Computed values

reaction Ru(EtCp)* + H* → Ru* + EtCpH* on Ru(10-15), EtCpH: 1-ethylcyclopentadiene / r2SCAN+rVV10//rev-vdW-DF2 (remark: this method puts whole depositions too far uphill) / ΔE_rxn (species adsorbed separately) 0.91 eV
the reaction H2* + Cl* → HCl* + H* on Mo(110) precovered with 8.9 Cl per nm², 1.12 nm² cell / optB88-vdW//rev-vdW-DF2 (remark: not checked against measurements; the layer rearranges into a higher form than its reference, and a lower one may exist) / ΔE_rxn (species adsorbed separately) 0.27 eV